At the r²SCAN+U level, the (001) surface of RbNa7Co2O6 [C2/m] (ending in half a plane of Rb over NaO, from the bulk band edges) shows an ionization potential of 2.26 eV. At the r²SCAN+rVV10 level, trigonal Ce2I2Si [P-3m1] shows an energy of formation of -1.26 eV per atom. At the r²SCAN level, orthorhombic CrMoO4 [Cmm2] shows a computed band gap of 0.76 eV. At the r²SCAN level, the (100) surface of SrAuIn [Pnma] (ending in Sr over In) shows an outer atoms move out from slab middle (Sr) of -0.18 Å. According to HSE, the (100) surface of KNOF2 [Pnma] (ending in N over O, from the bulk band edges) has an electron affinity of 2.34 eV. At the r²SCAN level, orthorhombic BF4Na(001) surface (terminated by F over NaBF2) shows an outer atoms move out from slab middle (F) of -0.02 Å. At the r²SCAN level, a self-trapped electron polaron in tetragonal ordered ZnSe0.2S0.8 [I-4m2] (remark: no self-trapped carrier was found) shows a trapping energy of 0.00 eV. According to r²SCAN with HSE06 band edges, a substitutional cobalt impurity at the copper site in tetragonal AsCuGa2S2 [I-4m2] (remark: further charges may be stable) has a transition level above valence band (+1/0) of 0.85 eV and a transition level below conduction band (+1/0) of 0.31 eV.